Re2C (P63/mmc, no. 194)
functional: r2SCAN
net spin moment: 0.0 μB/atom

La3NiZn3 (Cmcm, no. 63)
functional: r2SCAN
remark: the magnetic order is undecided
net spin moment: 0.0 μB/atom

Pd7Se4 (P21212)
functional: r2SCAN
net spin moment: 0.0 μB/atom

Co3Si (P63/mmc, no. 194)
functional: r2SCAN
net spin moment: 1.0 μB/atom

PrRhCd2 (Cmcm, no. 63)
functional: r2SCAN
remark: 4f moments left out
net spin moment: 0.0 μB/atom

CuCd2GaSe2S2 (Cm, no. 8)
functional: r2SCAN+rVV10
net spin moment: 0.0 μB/atom

Ag16Hg8MnSn7Se32 (Cm)
functional: r2SCAN+rVV10
net spin moment: 0.0 μB/atom

WAl6Ge (Pm-3, no. 200)
functional: r2SCAN
net spin moment: 0.0 μB/atom

Ni4Nb2O9 (Pbcn)
functional: r2SCAN+rVV10
net spin moment: 0.0 μB/atom

YPd4Al8 (I4/mmm, no. 139)
functional: r2SCAN+rVV10
net spin moment: 0.0 μB/atom

MnRu4Ga3 (I4/mmm, no. 139)
functional: r2SCAN
net spin moment: 0.0 μB/atom

NiAl2 (Fm-3m, no. 225)
functional: r2SCAN
net spin moment: 0.0 μB/atom